RPBE//rev-vdW-DF2 run on reaction Rh(acac)(CO)2(g) + 21/2 O3(g) → Rh(s) + 4 CO2(g) + 3 CO(g) + 21/2 O2(g) + 7/2 H2O(g), acac: acetylacetonate (remark: this method missed its lab check, putting depositions too far uphill) finished: reaction energy from total electronic energies = -34.50 eV, reaction Gibbs energy at 200 °C with all gaseous species at partial pressures of 1 bar = -41.10 eV, reaction Gibbs energy at 300 °C with all gaseous species at partial pressures of 1 bar = -42.46 eV, reaction Gibbs energy at 400 °C with all gaseous species at partial pressures of 1 bar = -43.79 eV